Simulation summary

Crystal	Symmetry	System	Functional	Remark	Result
PbNiF6	R-3	temperature: 300	Boltzmann equation in the hybrid HSE06	-	mean relative phonon linewidth at 300 K (BTE, HSE06) 4.03 %; relative coherence contribution to the lattice thermal conductivity at 300 K (BTE, HSE06) 7.19 %
triazidoheptazine	P63/m	-	Boltzmann equation in the hybrid HSE06+D3	relaxed again to a c axis 8% shorter than its try's	mean relative phonon linewidth at 300 K (BTE, HSE06) 29.99 %